{"formula": "Ag5GaAl2", "sg": "#55", "xc": "r²SCAN", "average Bader charge of Ag [e]": -0.39, "average Bader charge of Ga [e]": -0.03, "average Bader charge of Al [e]": 0.99}
{"formula": "ordered W0.5Mo0.5O3", "sg": "#38", "xc": "r²SCAN", "conduction-band effective mass [m₀]": 0.54}
{"formula": "SrRhZnSi2", "sg": "#119", "xc": "r²SCAN", "ε″ (interband, 0.5 eV)": 50, "ε″ (interband, 0.75 eV)": 36, "ε″ (interband, 1 eV)": 23, "ε″ (interband, 1.25 eV)": 14, "ε″ (interband, 1.5 eV)": 12, "ε″ (interband, 2 eV)": 6.0}
{"formula": "Sc2VRu5Si2", "sg": "#127", "xc": "r²SCAN", "formation enthalpy [eV/atom]": -0.70}
{"formula": "Mg2NiIr3Si4", "sg": "#115", "xc": "r²SCAN", "number of electrons in occupied 3d states per Ni atom": 8.9, "centroid of the occupied Ni 3d PDOS (EF = 0) [eV]": -2.63, "number of electrons in occupied 5d states per Ir atom": 8.3, "centroid of the occupied Ir 5d PDOS (EF = 0) [eV]": -3.99, "number of electrons in occupied 3p states per Si atom": 3.0, "centroid of the occupied Si 3p PDOS (EF = 0) [eV]": -4.85}
{"formula": "Li7P3S11", "sg": "#2", "xc": "r²SCAN", "shortest P–S distance [angstrom]": 2.00, "shortest Li–S distance [angstrom]": 2.38}
{"formula": "PtIn4", "sg": "#139", "xc": "r²SCAN", "volume [Å^3/atom]": 24.6}
{"formula": "ordered ZnSe0.5S0.5", "sg": "#156", "xc": "r²SCAN", "density-of-states mass of conduction electrons [m₀]": 0.17, "electron effective density of states (Nc) at 300 K [per cm³]": 1.8e+18, "energy separation to the next conduction band [eV]": 0.99, "hole mass [m₀]": 0.90, "DOS effective mass m*_DOS (holes) [m₀]": 1.6, "valence-band effective DOS at 300 K [per cm³]": 4.9e+19}
{"formula": "Rb3Y2(BO3)3", "sg": "#33", "xc": "r²SCAN", "conduction-band effective mass [m₀]": 0.52}
{"formula": "Li3Ni4SbO8", "sg": "#12", "xc": "r2SCAN+U", "theoretical smallest direct band-gap energy Eg,dir [eV]": 2.29, "theoretical band gap with SOC [eV]": 2.29}
{"formula": "MgPdPtAg", "sg": "#47", "xc": "r²SCAN", "stiffness coefficient c11 [GPa]": 180, "stiffness coefficient c12 [GPa]": 131, "stiffness coefficient c13 [GPa]": 125, "stiffness coefficient c22 [GPa]": 184, "stiffness coefficient c23 [GPa]": 107, "stiffness coefficient c33 [GPa]": 188}
{"formula": "Cs2UI2Br4", "sg": "#139", "xc": "r2SCAN+U", "absolute value of the nuclear quadrupole coupling constant of iodine [MHz]": 174, "highest zero-field quadrupole resonance frequency of the I nuclei [MHz]": 52.2, "Vzz at the Br nucleus [×10²¹ V/m²]": 5.85, "asymmetry parameter η of the Br EFG tensor": 0.35, "absolute value of the nuclear quadrupole coupling constant of bromine [MHz]": 43.7, "highest zero-field quadrupole resonance frequency of the Br nuclei [MHz]": 22.3}